{"compound": "gas-phase dissociation VHEt3 → VHEt2 + C2H5", "method": "PBE0-D3(BJ)//ωB97X-D3(BJ)", "remark": "not checked against measurements", "D_0 [eV]": 1.72}
{"compound": "gas-phase dissociation MnCp(CO)(OH2) → Mn(CO)(OH2) + Cp", "method": "ωB97M-V//ωB97X-D3(BJ)", "remark": "not checked against measurements; a ground state's spin is unsure; spin-contaminated", "D_0 [eV]": 3.36}
{"compound": "gas-phase dissociation Mn(EtCp)(OH) → Mn(EtCp) + OH", "method": "ωB97M-V//ωB97X-D3(BJ)", "remark": "not checked against measurements", "D_0 [eV]": 4.29}
{"compound": "gas-phase dissociation Se(NH2)(OtBu) → Se(OtBu) + NH2", "method": "B2GP-PLYP-D3(BJ)//ωB97X-D3(BJ)", "remark": "not checked against measurements", "D_0 [eV]": 2.48}
{"compound": "reaction TaCl5(OH2)(g) → TaCl4(OH2)(g) + Cl(g)", "method": "CCSD(T)//ωB97X-D3(BJ)", "remark": "not checked against measurements", "D_0 [eV]": 3.66}
{"compound": "the gas-phase dissociation TiH(vinyl)3 → TiH(vinyl)2 + C2H3", "method": "PBE0-D3(BJ)//ωB97X-D3(BJ)", "remark": "not checked against measurements", "D_0 [eV]": 2.73}
{"compound": "gas-phase dissociation ZnEt2(AsH3) → ZnEt2 + AsH3", "method": "CCSD(T)//ωB97X-D3(BJ)", "remark": "not checked against measurements", "D_0 [eV]": 0.09}
{"compound": "the gas-phase dissociation SnCl3(NCO) → SnCl2(NCO) + Cl", "method": "CCSD(T)//ωB97X-D3(BJ)", "remark": "not checked against measurements", "D_0 [eV]": 3.63}